First-principles data

A N monovacancy next to a substitutional Sn impurity at the Ga site (VN–SnGa) in wurtzite GaN in P63mc, no. 186 (charge +1, spin 1/2, about C1 symmetry, nucleus: Ga with 4 N at 1.93 to 1.95 Å, 3.13 Å from the atom with the most spin) was studied in r2SCAN on HSE06 geometries, where its nuclear quadrupole coupling constant (NQCC) of gallium-69 equals -4.70 MHz and its site spin magnetisation (Voronoi-cell integration) equals 0.007 electrons.